DFT results

PBEsol on r²SCAN+rVV10 geometries gives a free-standing (001) film of 6 cation layers cut from polar orthorhombic (Pca21) ZrO2 (polar axis c, with 2 × (OH⁻ added on the positive face and H⁺ added on the negative face) per 27 Å² cell, faces named by its polarization as cut) (remark: not checked against measurements; the film left that phase as it relaxed, and what it became depends on the search; rough, as the bare film leaves this phase) a ΔE per surface charge pair added by H2O uptake, vs. the bare slab (negative if favorable) of -2.254 eV.

r2SCAN predicts that interstitial O in amorphous In-Zn oxide (In:Zn = 1:1) (at a site where it rests at charge 0 as a peroxide ion, with O bonded to In at 2.19 Å, In at 2.23 Å, In at 2.30 Å, and O bonded to Zn at 1.99 Å, In at 2.27 Å, Fermi level at the conduction band minimum, against ½O2) (remark: a learned potential made the glass; not checked against measurements, and a related check on crystals missed; one site in one model) has an energy required to form the defect in charge state 0 of 0.89 eV.

rev-vdW-DF2 predicts that the band of the N-C stretch of CH3 bonded to N (mixed with the C-C stretch of CH3 bonded to C; the lower in wavenumber of 2 such; one mode per cell) at the reacting site after the step N-H* + Hf(NEtMe)4 → N-Hf(NEtMe)3* + HNEtMe on (101) surface of α-cristobalite SiO2 with 4.9 NH2 groups per nm² (1.6 nm² surface cell) (remark: such values missed their lab check in r2SCAN+rVV10; one of several forms of this termination; the product may have lower forms) has a harmonic frequency of 964 1/cm.

PBEsol + Landauer transport gives the Σ21 (541)[-111] symmetric tilt grain boundary in CsCl-type IrAl (remark: the same calculation in r2SCAN missed its lab check on pure metals' clean boundaries; may not be converged) a Sharvin-corrected specific resistance of 8.16 fΩ m², a mean electron reflection probability of 72.7 % and a ballistic Landauer conductance per unit area of 0.08904 ×10¹⁵ S/m².

PBEsol (partly with r²SCAN force constants) + T-matrix and Boltzmann transport gives carbon in an interstitial position (C_i) in diamond-cubic Ge (+1 charge state with 1 unpaired e⁻, excluding scattering by free carriers) (remark: the same calculation in r2SCAN missed its lab check on dopants that give free carriers; leaves out scattering by the defect's spin or reorientation; rough, as its electronic state depends on the k-points; the host's gap nearly or wholly closes in this functional; the force constants are rough; sensitive to a small gap between the defect's levels) a defect density threshold for 10% suppression of κph at T = 300 K of 6.9e+18 cm⁻³ and a defect density threshold for 50% suppression of κph at T = 300 K of 1.3e+20 cm⁻³.

r²SCAN+rVV10 gives Ce-substituted Pca2₁ Hf0.5Zr0.5O2, 12.5% of cation sites (single-domain (001) epitaxial film at -2% in-plane biaxial strain, single Hf14Zr14Ce4O64 SQS, 1 ∥ long axis, 3 ∥ polarization defined relative to the fluorite phase) (remark: not checked against measurements) an elastic constant C11 of 425 GPa, an elastic constant C22 of 396 GPa, an elastic constant C33 of 416 GPa, an elastic constant C23 of 156 GPa, an elastic constant C13 of 148 GPa and an elastic constant C12 of 193 GPa.

PBEsol predicts that r-TiO2 (rutile phase) ((111) film strained 50% of the way to the lattice of SnO2, space group Cc, the ideal rutile cell's axes a ≤ b, single domain at 0 K and fixed strain) (remark: the same calculation in r2SCAN+rVV10 missed its lab check; the cell is polar, so this may be a frozen ferroelectric's response; undoped rutile TiO2 comes out much too soft) has an average static dielectric constant of 252, a static εr perpendicular to the film surface of 405, a static dielectric constant ε0 in the a direction of 134, a total (electronic + ionic) dielectric constant along b of 134 and a static relative permittivity along the c axis of 488.

detailed balance with unit sticking on RPBE//rev-vdW-DF2 predicts that CHCCHCHCHO on the (110) surface of molybdenum (remark: the same calculation in rev-vdW-DF2 missed its lab check on binding energies) has a log10 of the thermal desorption rate constant k_des in s⁻¹ at 200 °C of -26.3, a log10 of the thermal desorption rate constant k_des in s⁻¹ at 300 °C of -18.1 and a log10 of the thermal desorption rate constant k_des in s⁻¹ at 400 °C of -12.4.

HSE06 on r²SCAN geometries gives Ge-doped InGaZnO4 (R3m, 25% of In sites substituted, 3.1×10²¹ cm⁻³) (Ga and Zn ordered into separate layers, periodic impurities in the neutral charge state, lattice vectors from r2SCAN before doping, SOC off) (remark: this method missed its lab check) a calculated change in Eg with doping (host-like valence edge to host-like conduction edge) of -0.645 eV.

ωB97M-V/SMD//B3LYP-D4 predicts that the aqueous cleavage of the Si-N bond of Si(OH)3-N(SiH3)2 (a cluster model of silicon nitride) by H2SO4 (3 further explicit waters, etchant at 1 mol/L, its parts already together, associative path) (remark: this method missed its lab check) has a relative electronic energy of the pre-reactive complex (separated reactants set to zero) of -55.3 kJ mol⁻¹, an electronic energy of the first saddle point (Si–O bond making with H transfer) relative to the separated-reactant asymptote of -29.0 kJ mol⁻¹, an electronic energy of INT (adduct) relative to infinitely separated reactants of -55.1 kJ mol⁻¹, an electronic energy of the second saddle point (Si-N breaking) relative to the separated-reactant asymptote of -40.5 kJ mol⁻¹ and an electronic energy of the product complex relative to the isolated reactants of -67.5 kJ mol⁻¹.

PBE0-D3(BJ)/SMD//B3LYP-D4 predicts that the Si–O bond-breaking reaction in aqueous HF2⁻ etching of strained SiO2, modeled at SiF2-O in the ring cluster SiF2O(SiH2O)2 (microsolvated by 3 extra waters, 1 mol/L etchant, associative route, not the most favorable path found) (remark: this method missed its lab check) has a free energy of activation ΔG_act (25 °C, max. rise from reactants or any prior minimum) of 30.6 kJ mol⁻¹.

HSE06 gives a silicon vacancy (VSi) in zincblende SiGe (ordered phase of the alloy, minimum-energy defect configuration at each q) (remark: not checked against measurements) a shift of the defect formation energy on -1.5% hydrostatic volume change, q = +1, Fermi level pinned at the valence band maximum of -69 meV, a shift of the defect formation energy on +1.5% hydrostatic volume change, q = +1, Fermi level pinned at the valence band maximum of 42 meV, a change in defect formation energy at +2% biaxial strain in the (001) plane, most favorable orientation, charge state +1, Fermi level at the VBM of 135 meV and a change in defect formation energy at +1% strain under uniaxial stress along [110] for charge state +1, most favorable orientation, Fermi level at the VBM of 12 meV.

r²SCAN+rVV10 gives Ti-doped monoclinic Hf0.5Zr0.5O2 (P21/c) with 9.38% of cation sites substituted (cell and ions relaxed to zero stress, single Zr15Hf14Ti3O64 SQS cell) (remark: not checked against measurements) a K_VRH of 174 GPa and a shear modulus (Voigt–Reuss–Hill average) of 94 GPa.

LDA gives antipolar orthorhombic Pbca Hf0.5Zr0.5O2 with an ytterbium cation fraction of 6.25% and a compensating oxygen-vacancy concentration of 1.56% of O sites (cell and ions relaxed to zero stress, single Hf15Zr15Yb2O63 SQS cell) (remark: not checked against measurements) a shortest pseudocubic lattice parameter of 4.980 Å, an intermediate pseudocubic lattice constant of 5.040 Å and a length of the longest pseudocubic cell edge of 5.201 Å.

PW6B95-D3(BJ)//ωB97X-D3(BJ) predicts that the gas-phase reaction Hf(CH3O)3Cp + Si(OH)2(OSiH3)2 → Hf(OSi(OH)(OSiH3)2)(CH3O)3 + CpH (second reactant: a molecular model of a geminal silanol; surface modeled: silica) (remark: not checked against measurements) has an enthalpy of the singlet transition state relative to the separated reactants at 298 K of 18.6 kJ mol⁻¹.

RPBE ΔSCF on r²SCAN+rVV10 geometries predicts that a Ru atom (bonded to 4 O) of intact adsorbed RuO4 on Ru(0001) slab with H adatoms in threefold fcc sites at full monolayer coverage (surface concentration Γ = 0.99 nm⁻²) (remark: not checked against measurements; at best metastable, as a reacted form is lower; less sure for a transition metal in a compound) has a ruthenium 3d5/2 core-electron binding energy shift (ΔCEBE) from Ru bonded to 4 O in gaseous RuO4, after addition of the work function of the surface without adsorbate of -6.85 eV.

a collision-limit estimate on r²SCAN-D4//PBE0-D3(BJ) predicts that the gas-phase reaction [GaMe2(OH)]2 → 2 GaMe2(OH) (remark: not checked against measurements) has a log10 of an upper bound on the high-pressure rate constant in s⁻¹ at 200 °C of 0.7, a log10 of an upper bound on the high-pressure rate constant in s⁻¹ at 300 °C of 4.1 and a log10 of an upper bound on the high-pressure rate constant in s⁻¹ at 400 °C of 6.4.

r²SCAN+rVV10 gives polar orthorhombic (Pca21) Hf0.5Zr0.5O2 with Si on 3.12% of the cation sites (stress-free, one quasi-random Zr16Hf15SiO64 cell, uniform polarization reversal with the polar and spacer layers swapping roles) (remark: this method missed its lab check; another path to the same state is lower; real films switch at far lower fields) an intrinsic coercive field for forward switching, from the steepest slope of the energy path of 12.3 MV/cm and a backward-switching intrinsic Ec, from the steepest gradient of the energy–polarization path of 14.2 MV/cm.

transition-state theory on rev-vdW-DF2//r²SCAN+rVV10 gives the reaction O-H* + Hf(NMe2)4 → O-Hf(NMe2)3* + HNMe2 (Hf(NMe2)4 = tetrakis(dimethylamido)hafnium) on β-Si3N4(0001) with 6.0 OH and 6.0 NH per nm² (1.50 nm² cell, gas at 10 Pa) (remark: this method missed its lab check on sticking probabilities; a lower path may exist; the slab has a lower form) a log10 of the backward rate constant (s⁻¹) at 250 °C of 8.9 and a lg of the reactive collision probability at the surface at 250 °C of 0.0.

r²SCAN+rVV10 gives polar orthorhombic (Pca21) Hf0.5Zr0.5O2 with Ce on 6.25% of the cation sites ((111) film at +3% biaxial strain, one quasi-random Hf15Zr15Ce2O64 cell, uniform polarization reversal through the tetragonal structure) (remark: not checked against measurements; the tetragonal structure is no minimum here, so the path may pass by others) a ΔEsw (switching barrier) of 19.4 meV per formula unit, a ΔE between final and initial polarization states, E_final − E_initial, with dopants kept on their original sites of -9.1 meV per formula unit, a spontaneous polarisation along c, taken as half the switched charge of 40.6 μC/cm² and an out-of-plane spontaneous polarisation of 22.9 μC/cm².

PBEsol gives HfO2 (polar orthorhombic Pca2₁) doped with Ba on 9.38% of the cation sublattice and charge-balanced by vacancies on 4.69% of O sites (zero external stress, one Hf29Ba3O61 SQS supercell, one domain, index 1 for the long axis and 3 for the polar axis, pointing along P relative to fluorite) (remark: not checked against measurements; a more distorted form of the stress-free polar phase is lower) a piezoelectric coefficient d33 of -3.6 pm/V, a piezoelectric coefficient d31 of -3.1 pm/V, a piezoelectric coefficient d32 of -3.7 pm/V, a piezoelectric coefficient d15 of -3.4 pm/V, a piezoelectric coefficient d24 of 4.4 pm/V and an effective thin-film piezoelectric constant d33,f, clamped in plane, along c of -5.80 pm/V.

BEEF-vdW on rescaled rev-vdW-DF2 geometries gives Ni-terminated δ-Ni2Si(100) with Mo substituted for one first-layer Ni atom (b < a < c setting) (remark: the same calculation in rev-vdW-DF2 missed its lab check on pure metals) a segregation energy E_seg with respect to the same type of site at a depth of 4.4 Å (negative if this site is favoured) of 0.70 eV.

RPBE ΔSCF on r²SCAN+rVV10 geometries predicts that an O atom (bonded to Ru) of intact adsorbed RuO4 on Ir(111), with a quarter layer of O in fcc hollows (2×2) (coverage 0.98 per nm²) (remark: not checked against measurements; a bond of the surface opens) has an O 1s BE shift (after adding the work function of the surface without adsorbates, reference: O attached to Ru in RuO4 vapor) of -4.31 eV.

HSE06 on r²SCAN geometries gives an In atom (bonded to 6 O; 3.51 Å from the defect) at interstitial H (charge -1; as a hydroxyl; nearest metals In at 2.6 Å, In at 2.7 Å, In at 2.8 Å, In at 2.8 Å and In at 3.1 Å) in a-In2O3 (remark: such values missed their lab check, which had only other elements; a learned potential made the glass; it may ionize in a larger cell; metals trap two of the electrons, and in HSE06 such forms are almost never as stable as charge +1; includes a lasting rearrangement of the glass) a C_Q(¹¹⁵In) of 212 MHz.